First-principles data

compound & space group & theory & E_form [eV/atom] \\
\hline
Ba2NbO4 & #139 & r²SCAN & -3.02 \\
Cu2InSe2S & #9 & HSE06 & -0.43 \\